DFT results

Formula & Space group & System & Functional & Remark & Result \\
\hline
Al$_2$N$_4$ScY & #99 & - & PET-OMat-S+D3(BJ) (machine-learned potential) & without LO-TO splitting & maximum zone-center phonon frequency (no LO-TO splitting) 806 cm^-1 \\
maldonite (Au$_2$Bi) & - & under 2 GPa pressure & PBEsol & - & DOS within ~0.2 eV of E$_F$ 0.225 states/eV per atom; Hill-averaged shear modulus G$_H$ 31.43 GPa; Young's modulus (Voigt–Reuss–Hill average) 87.44 GPa; elastic stiffness coefficient c$_{11}$ 167.5 GPa; elastic stiffness coefficient c$_{12}$ 116.8 GPa; elastic stiffness coefficient c$_{44}$ 36.31 GPa \\